Formula & Symmetry & System & Functional & Lattice strain Δd/d_0 of the (10-10) planes [%] \\
\hline
Li2ClI & R-3m & -2.4% biaxial strain in the (10-10) plane & DFT (LDA) & 1.793 \\